{"formula": "HfZr₂Zn₃", "sg": "P4/mmm, No. 123", "case": "neutral v_Zr center, 24-atom cell", "xc": "r²SCAN-L", "density of states within about 0.4 eV of the Fermi level [states/eV per atom]": 0.732}
{"formula": "In₂GaTe₂Se", "sg": "I4mm, No. 107", "case": "neutral Se_Ga center, 30-atom cell", "xc": "GGA-PBEsol", "density of states within about 0.4 eV of the Fermi level [states/eV per atom]": 0.410}
{"formula": "yttrium hexaboride", "sg": "Pm3̄m, No. 221", "case": "Pt_Y center, 1 in 4", "xc": "GGA-PBEsol", "substitution energy [eV]": 4.68}
{"formula": "Ta4WSe10", "case": "Bi substituting for Ta (site 4 of 4) in a sheet, 1 in 8", "xc": "vdW-DF-cx", "remark": "doubtful: it includes the strain energy of another functional's geometry", "substitution energy [eV]": 3.19}
{"formula": "In₂PbF₄", "sg": "I4/mmm, No. 139", "case": "isolated sheet, 3 layers", "xc": "rVV10", "calculated smallest direct gap [eV]": 2.015}
{"formula": "TiNbMo2", "sg": "F-43m", "case": "neutral Nb-on-Ti antisite, 32-atom cell, from the pure elements", "xc": "r²SCAN", "defect formation energy [eV]": -0.14}
{"formula": "Sr₂Ga₃", "sg": "Fdd2, No. 43", "case": "Al_Ga center (10-fold site), 1 in 18", "xc": "r²SCAN", "lattice constant a [Å]": 10.48, "lattice constant b [Å]": 15.84, "lattice constant c [Å]": 6.337, "mean distance from the doped site to its 10 nearest neighbours [Å]": 3.142, "change in volume per atom [%]": 0.326}
{"formula": "(101̄1) Ni₃Si₄ surface", "sg": "R3̄m, No. 166", "case": "9.3 Å film", "xc": "LDA", "calculated band gap [eV]": 0.00}
{"formula": "Ti6CN2O3", "sg": "C2/m", "case": "(100) surface, 12.8 Å film", "xc": "HSE12", "calculated band gap [eV]": 0.00}
{"formula": "YAuGa₆", "sg": "P4/mmm, No. 123", "case": "neutral Y_Ga center (next to 5 Ga), 32-atom cell", "xc": "GGA-PBEsol", "density of states within about 0.4 eV of the Fermi level [states/eV per atom]": 0.329}
{"formula": "TaNb₂MoW₁₂", "sg": "Fmmm, No. 69", "xc": "PBEsol+DMFT", "largest lasting moment of a d shell in the paramagnet [μB]": 0.064, "largest instantaneous moment of a d shell [μB]": 1.720, "mass enhancement of the quasiparticles": 1.015}
{"formula": "(1 1 0) Ta₅VMo₄ surface", "sg": "P4/mmm, No. 123", "case": "6.8 Å film", "xc": "GGA-PBEsol", "surface energy [J/m2]": 2.97}
{"formula": "ordered Sr₀.₈Ca₀.₂Te", "sg": "I4/mmm, No. 139", "case": "neutral v_Te center (next to 6 Sr), 30-atom cell", "xc": "GGA-PBEsol", "remark": "doubtful", "net spin moment of the cell [μB]": 0.168, "largest spin moment on one atom [μB]": 0.007}
{"formula": "(1 0 0) ScGeSe surface", "sg": "P4/nmm, No. 129", "case": "11.0 Å film", "xc": "HSE", "remark": "doubtful", "density of states within about 0.2 eV of the Fermi level [states/eV per atom]": 0.208}
{"formula": "WRh₃", "sg": "P6₃/mmc, No. 194", "case": "Cu_W center, 1 in 6", "xc": "HSE", "substitution energy [eV]": 1.34}
{"formula": "Ca₄RhAg₃", "sg": "R3̄m, No. 166", "xc": "GGA-PBEsol", "volume [Å³/atom]": 22.8}